Computed values

Task: estimate the r2SCAN + SOC + Boltzmann transport with a constant mean free path result for InRhLa [P-62m] (at the r2SCAN equilibrium geometry) (remark: the same calculation in r2SCAN missed its lab check; a component's sign depends on the scattering that is assumed).
Answer: ordinary R$_H$ at 295 K (H ∥ a, low-field limit, negative if electron-like) -1.49 ×10⁻¹⁰ m³/C, low-field ordinary R$_H$ (295 K, H ∥ c) 2.10 ×10⁻¹⁰ m³/C and ordinary Hall coefficient R$_0$ in the weak-field limit at 295 K, averaged over directions (negative for electron-like carriers) -0.290 ×10⁻¹⁰ m³/C

Task: estimate the r²SCAN result for an O atom (bonded to 2 In and 1 Ga; 3.44 Å from the defect) at interstitial H (charge +1; as a hydroxyl; nearest metals In at 2.7 Å, In at 2.7 Å, Ga at 2.8 Å, In at 2.8 Å and In at 2.9 Å) in amorphous In-Ga mixed oxide with a molar In-to-Ga ratio of 1:1 (remark: not checked against measurements; a learned potential made the glass; includes a lasting rearrangement of the glass; without the cell's charged background, about 0.2 eV higher per unit of positive charge; with the core hole its sign may differ).
Answer: initial-state O 1s core-level binding energy shift relative to the O average in the defect-free film -0.56 eV and initial-state contribution to the O 1s binding energy shift, referenced to the same atom with no defect present 0.07 eV

Q: What does HSE06 on r2SCAN geometries give for a Ga atom (bonded to 4 O at 1.81 to 1.86 Å) in InGaZnO$_4$ in a low-density amorphous state at 5.24 g/cm³ (quenched structure 5, no defects) (remark: such values missed their lab check; a learned potential made the glass)?
A: The gallium-71 quadrupolar coupling C_Q is -15.0 MHz.

Task: estimate the LDA on r2SCAN+rVV10 geometries result for magnesium substituted on the hafnium site at the 180° domain wall on (010) in ferroelectric Pca2_1 Hf$_{0.5}$Zr$_{0.5}$O$_2$ (tetragonal pattern unchanged across the wall, polar layers unshifted, cations ordered in alternating planes ⊥ c, charge q = -2, defect position (0, 0, 0) in nonpolar parent-cell coordinates, wall area 53 Å²/defect, non-crossing wall motion (each O stays in its own cation tetrahedron)) (remark: not checked against measurements; the wall slides freely from some places; uncorrected for its images' field, which can attract the wall).
Answer: highest overall energy barrier for domain-wall motion past the defect in the easier direction 0.405 eV and overall energy barrier for the domain wall to pass the defect, harder direction 0.481 eV

Task: estimate the PBEsol + dilute-defect thermodynamics result for dizirconium silicide [I4/mcm] (0.2 at.% Si-rich) (remark: the same calculation in r2SCAN missed its lab check on diffusion in compounds; a lower path may exist).
Answer: effective activation energy for diffusion along c via the Si antisite-vacancy pair at 300 °C (formation + migration) 4.00 eV

Task: estimate the r2SCAN on HSE06 geometries result for the $\mathrm{H_{i}}$ defect in alpha-quartz silicon(IV) oxide [P3$_2$21] (charge 0, spin 1/2, about C2 symmetry, nucleus: Si with 4 O at 1.61 Å, 2.81 Å from the atom with the most spin, mean of 2 alike) (remark: this charge is never the stable one).
Answer: site spin magnetisation (Voronoi-cell integration) -0.001 electrons

Task: estimate the RPBE-D3//r2SCAN+rVV10 result for SiMe3Cl adsorbed on a free monolayer of h-BN (undissociated, 0.74 molecules/nm²) (remark: not checked against measurements).
Answer: E$_{ads}$ (negative for stable adsorption) -0.35 eV

Q: What does a mean-field microkinetic model on optB88-vdW//rev-vdW-DF2 (worse than guessing on published processes) give for thermal Rh ALD (Rh(C$_2$H$_4$)$_2$(acac) + (CH$_3$)$_3$CNH$_2$) on Rh(111) (doses: 10 Pa for 2 s then 100 Pa for 10 s, with 5 s purges, acac: acetylacetonate) (remark: this model missed its lab check; the model has no sink for the precursor's carbon, so any that stays limits growth; no growth of Rh, with solid C favoured; that may be false, as this functional puts deposition too far uphill)?
A: The net GPC (Rh, 100 °C) is 0.00 atoms/nm², the net GPC (Rh, 200 °C) is 0.00 atoms/nm², the net GPC (Rh, 300 °C) is 0.00 atoms/nm² and the net GPC (Rh, 400 °C) is 0.093 atoms/nm².

Q: What does PBEsol on rescaled r2SCAN geometries give for a free-standing (100) nanofilm (thickness 1.16 nm) of iridium [Fm-3m] (6-atomic-layer slab, ordered F adsorption on the top side at a coverage of 6.7 × 10¹⁴ atoms/cm²) (remark: this method missed its lab check on elements' work functions)?
A: The (Φ$_{top}$ + Φ$_{bottom}$)/2 is 5.97 eV.

Task: estimate the ωB97X-D3(BJ) result for the transition state of the gas-phase ligand exchange Hf(N(CH3)2)4 + BH3 → HfH(N(CH3)2)3 + BH2N(CH3)2 (spin multiplicity 1, reaction step 2/2).
Answer: length of the Hf–N bond that is cleaved in the reaction 3.45 Å, Mayer bond order of the Hf–N bond broken in the reaction 0.02, length of the B–H bond that is cleaved in the reaction 1.29 Å, Mayer bond order of the B–H bond broken in the reaction 0.60, hafnium–hydrogen distance for the bond that the reaction forms 2.05 Å and Mayer bond index of the Hf-H bond that the reaction creates 0.34

Task: estimate the PBE0-D3(BJ) result for the gas-phase reaction CuCl(NCMe) → CuCl + MeCN (NCMe: acetonitrile) (remark: this method missed its lab check).
Answer: bond dissociation enthalpy, ΔH_298 173.4 kJ/mol and ΔS of reaction at T = 298 K and p = 1 bar 145 J/(mol K)

Q: What does r²SCAN give for interstitial He ($\mathrm{He_{i}}$) diffusion in copper dialuminide [I4/mcm] (rate-limiting transition state for 3D diffusion, He with 4 Al and 2 Cu neighbors)?
A: The q$_{Bader}$(He) is -0.20 e and the volume of the He atom's Bader basin is 5.0 Å³.

Task: estimate the B3LYP-D4/C-PCM with no outer waters result for [Zr(H$_3$SiO$_4$)(OH)$_3$(H$_2$O)$_2$] dissolved in water (distorted octahedral, singlet, ligand bound by 1 O, protonated at O ×3; ligand, in any protonation state: silicate).
Answer: highest ν$_{harm}$ 3854 cm-1

Task: estimate the B2GP-PLYP-D3(BJ)//ωB97X-D3(BJ) result for the gas-phase ion-pair formation e⁻ + ReO2Cl2 → ReOCl2⁺ + O⁻ + e⁻ (remark: not checked against measurements; a ground state's spin is unsure).
Answer: minimum energy thermochemically required for the reaction at 0 K 13.59 eV

Q: What does HSE06 give for a stack of nitrided SiO2 on 4H-SiC(11-20) (interface #2) (remark: one small model of the interface; this method missed its lab check)?
A: The valence band offset (VBM of 4H-SiC less that of amorphous SiO2) is 2.60 eV and the conduction band offset (CBM of amorphous SiO2 less that of 4H-SiC) is 1.74 eV.

Q: What does rev-vdW-DF2 on r2SCAN+rVV10 geometries give for one Zr atom on free-standing nanoporous graphene with a pore made by removing one carbon hexagon, its 6 rim atoms replaced by N (remark: the same calculation in r2SCAN+rVV10 missed its lab check)?
A: The maximum binding energy over all sites, relative to the free atom (positive = bound) is 8.45 eV and the energy of the most strongly bound site measured from the adatom state on the pristine sheet is -6.30 eV.